| compound | symmetry | measured | method | formation energy [eV/atom] |
|---|---|---|---|---|
| Ti2NbO3 | P4/mmm | - | r²SCAN | -2.5 |
| Nd8Al3N6 | P-3m1, #164 | - | r²SCAN | -1.2 |
| RaSc2Os | P4/nmm, #129 | - | r²SCAN | -0.3 |
| IrSi23O47F | Amm2, #38 | - | r²SCAN0 | -2.9 |
| TiSn4O10 | P-1, #2 | - | r²SCANh | -2.1 |
| W9TeO30 | P21, #4 | - | HSE06 | -2.0 |
| Nb2O5 | Pnma | Nb2O5 (phase not stated): formation enthalpy -2.87 eV/atom (298 K) | r²SCAN | -2.9 |
| La4Pd2I3 | P-3m1 | - | r²SCAN+rVV10 | -1.2 |
| La2O2Te | P-3m1, #164 | - | r²SCAN | -3.2 |
| GdY2Sc2ZrO12 | Cm | - | r²SCAN | -3.2 |
| CaNb4O11 | P6322, #182 | - | r²SCAN | -3.0 |
| La12Sn3TcO24 | R-3, #148 | - | r²SCAN | -3.1 |